We ran HSE06 on Ba2ScO3F [P4/nmm] (lattice parameters set to Ba2YO3F values) and found that its ⟨dNN⟩ is 2.318 Å and its average Sc-site bond length (5 nearest neighbors) is 2.153 Å.
We ran r2SCAN on BaNiSn2 [R-3m] (lattice parameters set to BaPdSn2 values) and found that its ⟨dNN⟩ is 2.958 Å and its average Ni-site bond length (6 nearest neighbors) is 2.761 Å.
When calcium perrhenate (CaRe2O8) [P-3m1] (lattice parameters set to CaMn2O8 values) is calculated with r2SCAN+D3(BJ), the ⟨dNN⟩ is 1.767 Å and the average Re-site bond length (4 nearest neighbors) is 1.719 Å.
When strontium thioaluminate (SrAl2S4) [I422] (lattice parameters set to BaAl2S4 values) is calculated with r2SCAN, the ⟨dNN⟩ is 2.414 Å and the average Sr-site bond length (8 nearest neighbors) is 3.298 Å.
When TaZrCrMo3 [R3m] (on the lattice of HfZrCrMo3) is calculated with r2SCAN, the ⟨dNN⟩ is 2.761 Å and the average Ta-site bond length (16 nearest neighbors) is 3.126 Å.
When BaPdAs2 [Cmcm] (lattice parameters set to BaPdSb2 values) is calculated with PBEsol, the ⟨dNN⟩ is 2.915 Å and the mean first-shell distance ⟨R⟩ for the As site is 2.732 Å.
We ran r2SCAN on chalcostibite copper antimony disulphide ((100) plane strained biaxially by +2.4%, remaining dimensions unchanged) and found that its ⟨dNN⟩ is 2.334 Å, its minimum first-shell coordination distance d_min of S is 2.295 Å and its maximum first-shell bond length around sulfur is 2.424 Å.
We ran PBEsol on MoAlB4 [P6/mmm] (-2.4% strain along [1-100], no Poisson relaxation) and found that its ⟨dNN⟩ is 1.912 Å, its minimum first-shell coordination distance d_min of B is 1.686 Å and its maximum first-shell bond length around boron is 1.698 Å.